| formula | system | method | remark | result |
|---|---|---|---|---|
| unsupported 3-cation-layer (001) slab cleaved from ferroelectric o-HfO2 (Pca21) | polar c axis, 26 Å² surface cell with 2 H2O adsorbed per face and 1 H⁺ moved from the P+ face to the P− face | one-shot HSE06 on r²SCAN+rVV10 orbitals and geometries | not checked against measurements; the bare film is only metastable | H2O uptake energy per cell with respect to the clean slab (negative values favor uptake) -7.758 eV |
| T-phase (P42/nmc) ZrO2 (112) film with 8 layers of metal ions and vacuum on both sides | nitrogen incorporated at both surfaces, 1 × (2 N replacing 3 O) per side in each 37 Å² surface cell, axes of the 3.6 × 3.6 × 5.2 Å cell | PBEsol on r²SCAN+rVV10 geometries | not checked against measurements; the bare film is only metastable; it may have no barrier to the lower form; only metastable | ΔE_rxn for the bare film reacting with NH3 to release H2O, per 3 O exchanged for 2 N (negative = exothermic) 3.879 eV |